Cd2Zn4S2TeSe3 (Cm)
functional: Stillinger-Weber (force field)
shear modulus (Hill average): 35.47 GPa
Young's modulus (Hill average): 91.11 GPa
highest zone-centre vibration of the computed cell: 421.3 cm⁻¹
energy of mixing from CdZn2STe2 and CdZn2SSe2 in the P3m1 structure: 7.872 meV/atom
Poisson's ratio (Hill average): 0.284
longitudinal speed of sound in a polycrystal: 4.769 km/s

GaTaO₄ (#109)
functional: MACE-MPA-0 (machine-learned potential)
shear modulus (Hill average): 93.14 GPa
Young's modulus (Hill average): 240.6 GPa
elastic constant C11: 373.0 GPa
elastic constant C12: 38.76 GPa
elastic constant C13: 140.0 GPa
elastic constant C33: 364.4 GPa

Cu₂CdSnBi₂ (#115)
functional: MACE-MPA-0 (machine-learned potential)
shear modulus (Hill average): 11.81 GPa
Young's modulus (Hill average): 33.00 GPa
energy of mixing from CuSnBi and CuCdBi in the F-43m structure: -1.847 meV/atom
Poisson's ratio (Hill average): 0.397
longitudinal speed of sound in a polycrystal: 2.787 km/s
transverse speed of sound in a polycrystal: 1.154 km/s

Po (Pm-3m)
functional: HSE06
remark: doubtful: the k-mesh, or the interpolation on it, may be too coarse
shear modulus (Hill average): 8.38 GPa
Young's modulus (Hill average): 23.89 GPa
elastic constant C11: 90.65 GPa
elastic constant C12: 34.30 GPa

RbNbCl₆ (#148)
functional: PBEsol
shear modulus (Hill average): 5.95 GPa
Young's modulus (Hill average): 15.21 GPa
elastic constant C11: 17.25 GPa
elastic constant C12: 7.03 GPa
elastic constant C13: 7.20 GPa

MgSe (I-43m)
functional: PET-MAD-S 1.6 (machine-learned potential)
shear modulus (Hill average): 7.46 GPa
Young's modulus (Hill average): 20.88 GPa
elastic constant C11: 36.91 GPa
elastic constant C12: 33.47 GPa
elastic constant C44: 17.47 GPa
Poisson's ratio (Hill average): 0.399

Zr6Co6Li2Ni (Immm)
functional: PET-OMat-S (machine-learned potential)
shear modulus (Hill average): 26.36 GPa
Young's modulus (Hill average): 73.61 GPa
highest zone-centre vibration of the computed cell: 509.8 cm⁻¹
energy of mixing from Zr2Co2Li and Zr2Co2Ni in the Immm structure: -0.470 meV/atom
Poisson's ratio (Hill average): 0.396
longitudinal speed of sound in a polycrystal: 4.696 km/s

LaPtInGa₂ (#129)
functional: PET-MAD-S 1.6 (machine-learned potential)
shear modulus (Hill average): 25.75 GPa
Young's modulus (Hill average): 69.55 GPa
elastic constant C11: 120.2 GPa
elastic constant C12: 48.11 GPa
elastic constant C13: 61.27 GPa
elastic constant C33: 117.0 GPa

Ti₂PtNiAl₂ (#187)
functional: EAM (force field)
shear modulus (Hill average): 21.32 GPa
Young's modulus (Hill average): 59.72 GPa
elastic constant C11: 135.0 GPa
elastic constant C12: 93.48 GPa
elastic constant C13: 61.68 GPa
elastic constant C33: 203.4 GPa

CaZrO₃ (#148)
functional: PBEsol
shear modulus (Hill average): 60.46 GPa
Young's modulus (Hill average): 157.9 GPa
elastic constant C11: 261.4 GPa
elastic constant C12: 131.2 GPa
elastic constant C13: 77.83 GPa
lab value: CaZrO3 (Pnma): Young's modulus = 180 GPa (ceramic)

SrCaPt₂Al₆ (#38)
functional: PET-OMAD-S (machine-learned potential)
shear modulus (Hill average): 31.78 GPa
Young's modulus (Hill average): 83.61 GPa
highest zone-centre vibration of the computed cell: 341.9 cm⁻¹
energy of mixing from SrPtAl3 and CaPtAl3 in the I4mm structure: 3.217 meV/atom
Poisson's ratio (Hill average): 0.315
longitudinal speed of sound in a polycrystal: 4.561 km/s

Ba₃Sr₃La₂In₈ (#139)
functional: SevenNet-0 (machine-learned potential)
shear modulus (Hill average): 9.07 GPa
Young's modulus (Hill average): 24.57 GPa
highest zone-centre vibration of the computed cell: 84.96 cm⁻¹
Poisson's ratio (Hill average): 0.354
longitudinal speed of sound in a polycrystal: 2.682 km/s
transverse speed of sound in a polycrystal: 1.275 km/s